Simulation summary

3-layer stack of WSi2N4 in AbBcBbA BcCaCcB CbBaBbC stacking, registry given bottom first, anions in caps | LDA (remark: not checked against measurements) | distance between neighboring atomic planes at the interface of layers 1 and 2 from the bottom: 3.001 Å | distance between neighboring atomic planes at the interface of layers 2 and 3 from the bottom: 2.851 Å
O diffusion along the bcc Mo Σ5[001](310) STGB | RPBE (remark: the same calculation in r2SCAN missed its lab check) | segregation energy from the Mo lattice interior, most stable bulk site as reference (negative = stable segregation): -2.06 eV